formula & space group & case & theory & remark & WF [eV] & expt. \\
\hline
CaIr4Si2 & P42/mnm & (001) surface, 7.6 Å film & DFT (r2SCAN) & - & 4.60 & - \\
Sc2ZrO(100) surface & Cmmm & 7.2 Å thick film & hybrid DFT (HSE06) & - & 3.68 & - \\
Au5Cu(110) surface & P4/mmm & 6.1 Å thick film & HISS & - & 4.96 & - \\
MgY3N & - & thin (10-10)-oriented layer, film thickness ~8 Å, {211}-oriented with respect to the parent cubic axes & DFT-PBEsol & - & 2.92 & - \\
PtPb2(100) surface & I4/mcm & 7.0 Å thick film & HISS+SOC & - & 3.72 & - \\
Ta2NbWC2(11-20) surface & P3m1 & 9.3 Å thick film & DFT (r2SCAN) & - & 3.67 & - \\
Sc5Si2Te2(110) surface & Cmce & 12.9 Å thick film & HSE12 & - & 3.87 & - \\
YGa3Al2(10-10) surface & P-3m1 & 3.9 Å thick film & HSE12 & - & 4.32 & - \\
ZrPdAg(10-10) surface & P6_3/mmc & 12.3 Å thick film & rev-vdW-DF2 & - & 3.61 & - \\
Ca3YZr2N6(010) surface & C2/m & 15.1 Å thick film & hybrid DFT (HSE06) & - & 4.06 & - \\
WMoVSe6 & - & two-dimensional crystal & DFT-PBEsol & - & 5.24 & - \\
Ta3NbV(010) surface & C2/m & 9.1 Å thick film & DFT-PBEsol & - & 4.77 & - \\
CoNiSi4 & Pmmn & (100) surface, 3.8 Å film & DFT-PBEsol & - & 4.72 & - \\
Co2Ga2Sn & P-3m1 & (0001) surface, 4.9 Å film & DFT (r2SCAN) & - & 4.93 & - \\
MoIr8 & - & (100) film, about 8 Å thick ({110} on the underlying cubic axes), with Co for the outermost Ir & DFT-PBEsol & - & 4.67 & - \\
LuB12(001) surface & Fm-3m & 3.7 Å thick film & DFT-PBEsol & - & 5.90 & LuB12 (phase not stated): work function = 4.3 eV (compact sample, effective value at 1900 K, thermionic emission) \\
Ti3MoGa2 & P4/mmm & (110) surface, 4.5 Å film & DFT (r2SCAN) & - & 4.66 & - \\
AgCu7 & - & thin (100)-oriented layer, around 7 Å in thickness & DFT (LDA) & doubtful & 4.82 & - \\
RuCo2PtAl4 & - & thin (11-20)-oriented layer, thickness ≈ 8 Å, indexed as {110} in the underlying cubic cell, Si substituted for the outermost Al & GAM & doubtful & 4.88 & - \\
Mg5Y(101) surface & P4/mmm & 13.3 Å thick film & DFT-PBEsol & - & 3.61 & - \\
UIrSi3 & I4mm & (100) surface, 4.1 Å film & DFT (LDA) & - & 4.65 & - \\
SrAg2GaGe(100) surface & I4mm & 9.0 Å thick film & PBEsol+D3(BJ) & - & 3.61 & - \\
CaLa2Ru(100) surface & C2/m & 18.8 Å thick film & DFT-PBEsol & - & 2.72 & - \\
CuZnBi & - & selenium substituting for bismuth in a sheet, 1/8 substitution & hybrid DFT (HSE06) & doubtful & 4.10 & - \\